First-principles data

Task: estimate the PBEsol result for Cs3RbAg2Bi2 in Pm.
Answer: B<sub>0</sub> 14 GPa